Simulation summary

- double perovskite Sr2AlTaO6 [Fm-3m], +1.5% biaxial strain in the (110) plane: r2SCAN0 theoretical band gap E_g 6.08 eV
- monoclinic Si₂HCl₅ [#14], external pressure of 1 GPa: HSE06+D3(BJ) theoretical band gap E_g 5.92 eV
- monoclinic BiAlS [#12], cell parameters taken from InBiS: r2SCAN+D3(BJ) theoretical band gap E_g 1.17 eV
- Rh4Ir2In2BC [I4/mmm]: DFT-HSE06 theoretical band gap E_g 0.00 eV
- trigonal CrLiCs₂H₆ [#164], spins antiparallel between neighbouring (10-10) planes: DFT-HSE06 theoretical band gap E_g 4.79 eV
- thortveitite-type Mg2As2O7 [C2/m], +1% uniaxial strain along [010]: DFT-HSE06 theoretical band gap E_g 5.37 eV
- orthorhombic Sc₄P₃S [#65], (100) in-plane biaxial strain of -1.6%: TM theoretical band gap E_g 0.00 eV
- monoclinic Ta₂O₅ [#12]: DD-PBE0+SOC theoretical band gap E_g 4.00 eV [measured: Ta2O5 (phase not stated): band gap 4.1 eV (approximate value)]